Calculated properties

With GGA-PBE, we obtain for a freestanding sheet of GeBiSbTe₄ (-2% biaxial strain in its plane) a mean distance to the nearest neighbour of 2.989 Å, a height between the outermost atoms of 11.46 Å, a shortest distance from Bi to its first shell of neighbours of 3.043 Å and a longest distance from Bi to its first shell of neighbours of 3.261 Å. Calculations on GeSb₂Te₄ (space group R3̄m, rhombohedral) (-2.25% uniaxial strain along [1-100], other dimensions held) with GGA-PBEsol yield a mean distance to the nearest neighbour of 2.942 Å, a shortest distance from Te to its first shell of neighbours of 2.890 Å and a longest distance from Te to its first shell of neighbours of 3.236 Å. Calculations on baddeleyite-type TiO2 (space group P21/c) (+3% shear strain between [001] and [010]) with r²SCAN yield a mean distance to the nearest neighbour of 1.914 Å, a shortest distance from Ti to its first shell of neighbours of 1.873 Å and a longest distance from Ti to its first shell of neighbours of 2.253 Å. With PBE+D3(BJ), we obtain for VSSe (space group P-6m2) (on the lattice of MoSSe) a mean distance to the nearest neighbour of 2.416 Å and a mean distance from the V site to its 6 nearest neighbours of 2.416 Å. Calculations on PdSb₂ (space group Pa3̄, cubic) (-3% uniaxial strain along [110], other dimensions held) with GGA-PBEsol yield a mean distance to the nearest neighbour of 2.638 Å, a shortest distance from Pd to its first shell of neighbours of 2.628 Å and a longest distance from Pd to its first shell of neighbours of 2.662 Å. With GGA-PBEsol, we obtain for Ga2AlInAsBi3 (space group Cm) (on the lattice of Ga2AlInAsSb3) a mean distance to the nearest neighbour of 2.569 Å and a mean distance from the Bi site to its 4 nearest neighbours of 2.702 Å. With GGA-PBEsol, we obtain for Ni₂Ag₃Al₃ (space group P4mm, tetragonal) (on the lattice of Ni2Cu3Al3) a mean distance to the nearest neighbour of 2.453 Å and a mean distance from the Ag site to its first shell of neighbours of 2.559 Å. Calculations on Pb₂SnTiO₆ (space group Amm2, orthorhombic) (+1% biaxial strain in the (001) plane, other dimensions held) with GGA-PBEsol yield a mean distance to the nearest neighbour of 2.050 Å, a shortest distance from Ti to its first shell of neighbours of 1.789 Å and a longest distance from Ti to its first shell of neighbours of 2.263 Å. Calculations on Be₂MgZn₂O₅ (space group Cm, monoclinic) (+3% biaxial strain in the (001) plane, other dimensions held) with GGA-PBEsol yield a mean distance to the nearest neighbour of 1.791 Å, a shortest distance from Zn to its first shell of neighbours of 1.977 Å and a longest distance from Zn to its first shell of neighbours of 2.023 Å. With GGA-PBEsol, we obtain for CdZnSi₂O₆ (space group R3, rhombohedral) (+3% uniaxial strain along [1-100], other dimensions held) a mean distance to the nearest neighbour of 1.849 Å, a shortest distance from Cd to its first shell of neighbours of 2.164 Å and a longest distance from Cd to its first shell of neighbours of 2.463 Å. Calculations on Hg₂SeTe (space group P4̄m2, tetragonal) (on the lattice of Cd2SeTe) with GGA-PBE yield a mean distance to the nearest neighbour of 2.750 Å and a mean distance from the Hg site to its 4 nearest neighbours of 2.778 Å. With GGA-PBEsol, we obtain for Hf₂ZrTiO₈ (space group C222, orthorhombic) (+4.5% biaxial strain in the (001) plane, other dimensions held) a mean distance to the nearest neighbour of 2.058 Å, a shortest distance from Ti to its first shell of neighbours of 2.009 Å and a longest distance from Ti to its first shell of neighbours of 2.107 Å. With GGA-PBE, we obtain for Na₂AgSn (space group P6₃/mmc, hexagonal) (+2.25% uniaxial strain along [0001], other dimensions held) a mean distance to the nearest neighbour of 3.056 Å, a shortest distance from Sn to its first shell of neighbours of 2.807 Å and a longest distance from Sn to its first shell of neighbours of 2.807 Å. With GGA-PBEsol, we obtain for Mn₂AuZn (space group P4/mmm, tetragonal) (+3.38% shear strain between [001] and [110]) a mean distance to the nearest neighbour of 2.609 Å, a shortest distance from Zn to its first shell of neighbours of 2.595 Å and a longest distance from Zn to its first shell of neighbours of 3.188 Å. With GGA-PBEsol, we obtain for Pb₂Si₄CGe₅ (space group P3m1, trigonal) (on the lattice of Sn2Si4CGe5) a mean distance to the nearest neighbour of 2.359 Å and a mean distance from the Pb site to its first shell of neighbours of 2.548 Å. With GGA-PBE, we obtain for WMoO6 (space group P4mm) (+2.4% biaxial strain in the (001) plane, other dimensions held) a mean distance to the nearest neighbour of 1.843 Å, a shortest distance from Mo to its first shell of neighbours of 1.716 Å and a longest distance from Mo to its first shell of neighbours of 1.945 Å.